Simulation summary

When monoclinic BaRhAl$_{11}$ in C2/m, No. 12 is calculated with r2SCAN, the unscreened plasma energy of the conduction electrons is 5.47 eV, the minimum unscreened plasma energy over polarizations is 4.11 eV, the lowest bulk plasmon energy is 14.56 eV, the −ε′/ε″ (633 nm) is 0.61, the solar absorptance of an opaque sample is 26 % and the T$_{vis}$ of a 10 nm film is 14 %.

When triclinic C$_{12}$H$_{8}$IN$_{3}$ in P$\bar{1}$, No. 2 is calculated with r2SCAN+rVV10, the 11 component of the elastic stiffness tensor in Voigt notation is 17.1 GPa, the 12 component of the elastic stiffness tensor in Voigt notation is 7.8 GPa, the 13 component of the elastic stiffness tensor in Voigt notation is 7.2 GPa, the 22 component of the elastic stiffness tensor in Voigt notation is 32.4 GPa, the 23 component of the elastic stiffness tensor in Voigt notation is 7.9 GPa and the 33 component of the elastic stiffness tensor in Voigt notation is 32.0 GPa.

We ran r2SCAN on Cu2HgSiTe2S2 in C2 and found that its K$_{0}$ is 64 GPa.

When orthorhombic BaCd$_{2}$ in Imma, No. 74 is calculated with r2SCAN, the imaginary part of the dielectric constant due to interband transitions at 3 eV is 8.4 and the imaginary part of the dielectric constant due to interband transitions at 5 eV is 2.9.